DFT results

crystal & system & theory & remark & result \\
\hline
gallium mononitride (GaN) & In$_{\mathrm{Ga}}$–V$_{\mathrm{Ga}}$ complex, net spin 2 μB at charge -1 and 1 μB at charge -2, in a metastable form at charge -2 & DD-r2SCAN + one-dimensional multiphonon theory with HSE06 coupling & from an extrapolated curve; other routes probably dominate; such values missed their lab check badly, and real capture can be far faster & electron trapping cross-section at 300 K, direct multiphonon mechanism, trap charge -1 before capture 2.6e-22 cm²; direct NMP hole capture cross section, 300 K, charge state -2 6.8e-23 cm² \\
elemental silicon (Si) & Al$_{\mathrm{Si}}$–Sn$_{\mathrm{Si}}$ complex, net spin 1 μB at charge 0 and 0 μB at charge -1 & HSE06 + one-dimensional multiphonon theory & the pair isn't bound at some charges; from an extrapolated curve; near or past the s-wave limit, so it only shows fast capture; such values missed their lab check badly, and real capture can be far faster & direct NMP hole capture cross section, 300 K, charge state -1 4e-13 cm²; direct NMP hole capture cross section, 150 K, charge state -1 6.5e-13 cm²; direct NMP hole capture cross section, 450 K, charge state -1 2.9e-13 cm²; direct multiphonon rate coefficient for hole capture at T = 300 K into the defect with initial charge q = -1 6.2e-06 cm³/s; E$_{a}$ of the hole-capture cross-section σ$_{p}$(T) around 300 K (initial charge state q = -1) -0.02 eV \\